{"compound": "Br⁻ production by DEA to gas-phase CuBr2 with CuBr as the neutral fragment", "method": "ωB97M-V//ωB97X-D3(BJ)", "remark": "not checked against measurements; the double hybrid and the other functionals disagree", "thermochemical threshold at 0 K [eV]": -1.26}
{"compound": "dissociative electron attachment to gas-phase Ti(NH2)4 forming NH2⁻ and Ti(NH2)3", "method": "B2GP-PLYP-D3(BJ)//ωB97X-D3(BJ)", "remark": "not checked against measurements", "thermochemical threshold at 0 K [eV]": 3.08}
{"compound": "reaction MoO2F(g) + e⁻ → MoO2⁻(g) + F(g)", "method": "CCSD(T)//ωB97X-D3(BJ)", "remark": "not checked against measurements; some of this molecule's thresholds have a large triples correction", "thermochemical threshold at 0 K [eV]": 3.84}
{"compound": "electron-impact ion-pair formation from gas-phase SeCl3 giving SeCl2⁺ and Cl⁻", "method": "B2GP-PLYP-D3(BJ)//ωB97X-D3(BJ)", "remark": "not checked against measurements", "thermochemical threshold at 0 K [eV]": 6.75}